## NaHg2GaS4 in Ama2, #40
PET-OMat-S (machine-learned potential) results
volume: 25.5 Å^3/atom

## Hf2Rh3 in I4/mmm, #139
r2SCAN results
N(E) within ~0.2 eV of E_F: 0.561 states/eV per atom

## MoCoPt2 in Pmm2, spins parallel
WC results
net spin moment: 0.49 μB/atom

## Ca2ScBiO6 in R-3, #148
HSE06 results
computed direct band gap: 4.232 eV
hole eff. mass (directional harmonic avg.): 1.210 m_e

## Sr2FeTaO6 in P4/mmm, +2% biaxial strain in the (001) plane
N12-SX results
net spin moment: 0.50 μB/atom

## Ce2MoO6 in I-42m, #121
PET-OMat-S (machine-learned potential) results
volume: 16.1 Å^3/atom

## GeTiO3 in P4mm, #99, cell parameters taken from GeZrO3
r2SCAN results
computed direct band gap: 2.979 eV

## Zr6N in P-31m, +1% uniaxial strain along [11-20]
SevenNet-0 (machine-learned potential) results
strain energy E_s: 0.195 meV atom⁻¹
σ (uniaxial, tension positive): 0.265 GPa